DFT results

NH2NH adsorbed on Ru(0001) precovered with 1.3 chd per nm², 1.59 nm² cell, chd: 1,3-cyclohexadiene by r2SCAN+rVV10//rev-vdW-DF2 (remark: the same calculation in rev-vdW-DF2 missed its lab check on clean surfaces; the search may have missed a lower arrangement of the layer) → formation energy (against NH3(g) and H2(g)) 0.32 eV